Simulation summary

Task: estimate the DFT-PBEsol result for InGa2As3 (P3m1).
Answer: density ρ 5.403 g cm⁻³, average nearest-neighbour interatomic distance 2.479 Å, a-axis length 4.104 Å, unit cell dimension c 10.09 Å and average of the 4 shortest interatomic distances from the As site 2.518 Å

Task: estimate the WC result for Mo2Rh3 (P-3m1) (under 10 GPa).
Answer: electronic density of states near the Fermi level (within about 0.2 eV) 1.260 states/eV per atom